amorphous Mg56Si44 oxynitride with 39% N by HSE (remark: a learned potential made the glass) => computed gap with tail states 3.995 eV
amorphous Si–Ta–O (19.4 at.% Si, 11.9 at.% Ta and 68.7 at.% O) by HSE (remark: a learned potential made the glass) => computed gap with tail states 5.158 eV
amorphous Si–Al–O–N (27 at.% Si, 12.1 at.% Al, 38.4 at.% O and 22.5 at.% N) by r²SCAN (remark: a learned potential made the glass) => computed gap with tail states 3.752 eV
amorphous Si–Al–Ti–O–N (26.9 at.% Si, 7.6 at.% Al, 1.8 at.% Ti, 52.8 at.% O and 10.8 at.% N) by HSE (remark: a learned potential made the glass) => computed gap with tail states 4.153 eV
amorphous Si–Mg–O–N (23.6 at.% Si, 18.6 at.% Mg, 41.6 at.% O and 16.2 at.% N) by HSE (remark: a learned potential made the glass) => computed gap with tail states 4.152 eV
amorphous Si–Sc–O (27 at.% Si, 7.6 at.% Sc and 65.4 at.% O) by HSE (remark: a learned potential made the glass) => computed gap with tail states 5.720 eV
amorphous Si–Al–Ti–O (28.5 at.% Si, 3.7 at.% Al, 1.7 at.% Ti and 66 at.% O) by r²SCAN (remark: a learned potential made the glass) => computed gap with tail states 3.470 eV
amorphous La–Si–O–N (25.2 at.% La, 13.6 at.% Si, 53.9 at.% O and 7.3 at.% N) by HSE (remark: a learned potential made the glass) => computed gap with tail states 4.619 eV
amorphous Si–Al–O–N (24.6 at.% Si, 13.8 at.% Al, 45 at.% O and 16.6 at.% N) by HSE (remark: a learned potential made the glass) => computed gap with tail states 4.513 eV
amorphous Al–Si–O–N (21.9 at.% Al, 18.7 at.% Si, 38 at.% O and 21.4 at.% N) by HSE (remark: a learned potential made the glass) => computed gap with tail states 4.291 eV
amorphous Si–Mg–O–N (33.8 at.% Si, 1.8 at.% Mg, 54.8 at.% O and 9.7 at.% N) by r²SCAN (remark: a learned potential made the glass) => computed gap with tail states 3.602 eV
amorphous La–Si–Sc–O–N (15.1 at.% La, 14.7 at.% Si, 11 at.% Sc, 40.9 at.% O and 18.4 at.% N) by HSE (remark: a learned potential made the glass) => computed gap with tail states 3.965 eV
amorphous Si–Al–Ta–Sc–O–N (17.4 at.% Si, 9.9 at.% Al, 4.6 at.% Ta, 3.5 at.% Sc, 60.7 at.% O and 3.9 at.% N) by HSE (remark: a learned potential made the glass) => computed gap with tail states 4.763 eV
amorphous Si–Mg–O (28.3 at.% Si, 7.5 at.% Mg and 64.2 at.% O) by HSE (remark: a learned potential made the glass) => computed gap with tail states 5.551 eV
amorphous Si–Sr–O–N (30.1 at.% Si, 7.5 at.% Sr, 51.8 at.% O and 10.6 at.% N) by HSE (remark: a learned potential made the glass) => computed gap with tail states 4.425 eV
amorphous Al68Si32 oxide by r²SCAN (remark: a learned potential made the glass) => computed gap with tail states 4.306 eV
amorphous Si–Mg–Y–O–N (19.5 at.% Si, 9.7 at.% Mg, 9.7 at.% Y, 56.8 at.% O and 4.3 at.% N) by HSE (remark: a learned potential made the glass) => computed gap with tail states 4.981 eV
amorphous Si–Al–O (19.8 at.% Si, 16.2 at.% Al and 64 at.% O) by HSE (remark: a learned potential made the glass) => computed gap with tail states 5.799 eV
amorphous Si–Ta–O–N (30.7 at.% Si, 5.9 at.% Ta, 38 at.% O and 25.4 at.% N) by r²SCAN (remark: a learned potential made the glass) => computed gap with tail states 2.271 eV
amorphous Si–Al–O–N (28.1 at.% Si, 9.4 at.% Al, 46.9 at.% O and 15.6 at.% N) by HSE (remark: a learned potential made the glass) => computed gap with tail states 4.719 eV
amorphous Si–Sc–O–N (31.9 at.% Si, 6.1 at.% Sc, 40.3 at.% O and 21.7 at.% N) by HSE (remark: a learned potential made the glass) => computed gap with tail states 4.571 eV
amorphous Al54Si46 oxide by HSE (remark: a learned potential made the glass) => computed gap with tail states 5.615 eV
amorphous Si–La–Ta–O (21.5 at.% Si, 10.4 at.% La, 2.8 at.% Ta and 65.4 at.% O) by HSE (remark: a learned potential made the glass) => computed gap with tail states 5.574 eV
amorphous Si69La13Y12Sc6 oxide by HSE (remark: a learned potential made the glass) => computed gap with tail states 5.791 eV
amorphous Sr–Si–Y–O (21.5 at.% Sr, 14.9 at.% Si, 5 at.% Y and 58.7 at.% O) by HSE (remark: a learned potential made the glass) => computed gap with tail states 5.016 eV
amorphous Al69Si20Y11 oxide by HSE (remark: a learned potential made the glass) => computed gap with tail states 5.445 eV
amorphous Si–Mg–Ta–O (19.3 at.% Si, 15.1 at.% Mg, 3.4 at.% Ta and 62.2 at.% O) by HSE (remark: a learned potential made the glass) => computed gap with tail states 5.463 eV
amorphous Al–Sr–Si–Mg–O (14.3 at.% Al, 11.4 at.% Sr, 8.4 at.% Si, 8 at.% Mg and 57.8 at.% O) by r²SCAN (remark: a learned potential made the glass) => computed gap with tail states 3.857 eV
amorphous Si–Ta–Sr–O–N (20.2 at.% Si, 12.3 at.% Ta, 1.7 at.% Sr, 51.3 at.% O and 14.5 at.% N) by HSE (remark: a learned potential made the glass) => computed gap with tail states 3.538 eV
amorphous Si–Ta–O (23.3 at.% Si, 8.6 at.% Ta and 68.1 at.% O) by r²SCAN (remark: a learned potential made the glass) => computed gap with tail states 3.904 eV
amorphous Si–Al–Y–O (18.5 at.% Si, 12.3 at.% Al, 5.4 at.% Y and 63.7 at.% O) by HSE (remark: a learned potential made the glass) => computed gap with tail states 5.554 eV
amorphous Si41Al31Sr19Y9 oxide by HSE (remark: a learned potential made the glass) => computed gap with tail states 5.511 eV